First-principles data

At the optB88-vdW level, the neutral calcium vacancy (8-fold site) in Ca2 Ge2 Pt1 [C2/m] (supercell of 30 atoms) shows a DOS within ~0.4 eV of EF of 0.485 states/eV per atom.

At the PBEsol level, substitutional niobium on the tellurium site in double perovskite NaMgLaTeO6 (1/4 substitution) (remark: doubtful: the moment doesn't fit the electron count, so bands are partly filled on this k-mesh) shows a M_tot per cell of 0.750 μB and a largest atomic spin magnetic moment of 0.110 μB.

According to MS1, Ir5 Nb3 [Amm2] has a calculated bandgap of 0.0 eV.

At the HSE06+D3 level, As2 F12 Zn1 [P-1] shows a volume of 13 Å³ per atom.

At the HISS level, the (11-20) face of Hf1 La2 Mg1 O6 [R-3] (11.4 Å thick layer) shows a CBM depth below vacuum of 1.4 eV.

At the r²SCAN level, a neutral palladium antisite on the zirconium site (site 2 of 2) in As1 Pd1 Zr1 [P63/mmc] (supercell of 36 atoms) shows a mean outward displacement of first-shell atoms from the defect site of -0.004 Å and a maximum host-atom displacement Δr_max of 0.104 Å.

At the PBEsol level, Ni13 V2 [P-1] shows a unit-cell edge length a of 4.270 Å, a lattice parameter b of 6.014 Å and a cell parameter along the c axis of 6.520 Å.

At the MS-B86bl level, substitutional molybdenum on the calcium site in ilmenite-type calcium metastannate (1/8 substitution) (remark: doubtful: the moment doesn't fit the electron count, so bands are partly filled on this k-mesh) shows a M_tot per cell of 2.966 μB and a largest atomic spin magnetic moment of 2.459 μB.